r2SCAN on HSE06 geometries gives Sc_Hf–Y_Zr in ordered Hf0.5Zr0.5O2 [Pc, No. 7] (ferroelectric orthorhombic phase with alternating (001) planes of Hf and Zr, q = -1, S = 1/2, near-C1 symmetry) (remark: this charge is never the stable one) a net spin on all the Hf atoms of -0.01 electrons, a net spin on all the O atoms of 1.04 electrons, a net spin on all the Sc atoms of -0.01 electrons, a net spin on all the Y atoms of 0.00 electrons and a net spin on all the Zr atoms of -0.01 electrons.
DFT-HSE06 predicts that Hf_La–Zr_La in hexagonal La2O3 (spin-1/2 center with charge +1, near-Cs symmetry) (remark: this charge is never the stable one) has a net spin on all the Hf atoms of 0.01 electrons, a net spin on all the La atoms of 0.37 electrons, a net spin on all the O atoms of 0.45 electrons and a net spin on all the Zr atoms of 0.18 electrons.
DFT-HSE06 predicts that S_O–S_O in m-HfO2 (S = 1/2 center of charge -1 and roughly C1 symmetry, on one O site coordinated by 3 Hf at 2.08 Å on average and another by 3 Hf at 2.08 Å on average) has a net spin on all the Hf atoms of 0.64 electrons, a net spin on all the O atoms of 0.34 electrons and a net spin on all the S atoms of 0.02 electrons.
PBEsol on HSE06 geometries predicts that Hf_Y–N_O in C-type Y2O3 (q = +1, S = 1/2, 6-fold coordinated Y site with a mean O–Y distance of 2.28 Å, approximate C1 symmetry) has a net spin on all the Hf atoms of -0.01 electrons, a net spin on all the N atoms of 0.77 electrons, a net spin on all the O atoms of 0.22 electrons and a net spin on all the Y atoms of 0.03 electrons.
r2SCAN on HSE06 geometries predicts that Hf on Zr's site next to La on Zr's site in monoclinic ZrO2 [P21/c] (charge 0, spin 1/2, about C1 symmetry) (remark: a lower, rearranged state exists) has a net spin on all the Hf atoms of -0.01 electrons, a net spin on all the La atoms of 0.02 electrons, a net spin on all the O atoms of 1.01 electrons and a net spin on all the Zr atoms of -0.02 electrons.